DFT results

crystal & symmetry & case & experiment & theory & remark & E$_f$ [eV atom⁻¹] \\
\hline
La2YBiO4Te2 & Amm2 & - & - & SevenNet-l3i5 (machine-learned potential) & - & -2.47 \\
Hf$_2$OsPdP$_2$ & P$\bar{4}$m2 & - & - & GGA-PBEsol & - & -0.70 \\
La$_2$TiN$_2$Se$_2$ & I4/mmm & - & - & GGA-PBEsol & - & -1.86 \\
pyrite-type SiO$_2$ & Pa$\bar{3}$ & - & SiO2 (phase not stated): formation enthalpy -217.7 kcal/mol (298 K, crystalline) & HSE & - & -2.35 \\
PtZnPb$_2$O$_6$ & R3 & R3 ordering, 40% unlike pairs & - & GGA-PBEsol & - & -0.99 \\
CrPd$_3$As$_2$ & Ibam & - & - & PET-OMat-S (machine-learned potential) & - & -0.25 \\
Ba$_2$CaMoO$_6$ & I4/m & - & - & AM05 & doubtful: it includes the strain energy of another functional's geometry & -2.80 \\
ScFe2CoC & P4/mmm & - & - & GGA-PBEsol & - & -0.30 \\
Ca$_4$Zr$_3$O$_{10}$ & I4/mmm & - & - & N12 & - & -3.06 \\
VHf$_2$Se$_6$ & P$\bar{3}$1m & - & - & r²SCAN & doubtful: it includes the strain energy of another functional's geometry & -1.28 \\
La3Au2 & R-3c & - & - & GGA-PBEsol & - & -0.53 \\
Co$_2$Pd$_2$Ni$_3$ & R3m & - & - & SevenNet-l3i5 (machine-learned potential) & - & 0.10 \\
BaLa$_2$SnO$_6$ & R$\bar{3}$ & - & - & SCAN & - & -3.03 \\
Mg$_2$Sc$_2$Au & I4/mmm & - & - & DFT-LDA & doubtful: it includes the strain energy of another functional's geometry & -0.35 \\
Ti$_6$Mn$_5$Al & Immm & - & - & GGA-PBEsol & - & -0.30 \\
Hf$_2$TaC$_2$N & Imm2 & - & - & GGA-PBEsol & - & -1.20 \\